ZnYGaSn in Pmmm by r²SCAN+rVV10 → formation energy -0.49 eV/atom
TaNbSi3C5 in P3m1 by PET-OMat-S (machine-learned potential) → formation energy 0.04 eV/atom
Be2Ge2BiSb3 in C2 by rev-vdW-DF2 (remark: doubtful: it includes the strain energy of another functional's geometry) → formation energy 0.11 eV/atom
La-Au compound La2Au in Immm by PBEsol → formation energy -0.36 eV/atom
Ti2NiAl3 in R-3m by r2SCAN → formation energy -0.53 eV/atom
Ni5GeSn in P4/mmm by r2SCAN → formation energy -0.13 eV/atom
Cd-Rh-Ni-Pb compound CdRhNiPb in F-43m by RPA@r²SCAN → formation energy 0.05 eV/atom
Ti2Cr2CN in Imma by PBEsol → formation energy -0.95 eV/atom
zinc tin oxide Zn2SnO4 in I-42m by AM05 → formation energy -1.38 eV/atom
ordered Sn0.75Ge0.25O2 in Immm by optB88-vdW → formation energy -1.84 eV/atom
rubidium indium bromide RbInBr6 in P1 by LDA (remark: doubtful: it includes the strain energy of another functional's geometry) → formation energy -1.14 eV/atom
Al6PAs4Sb in P3m1 by LDA → formation energy -0.42 eV/atom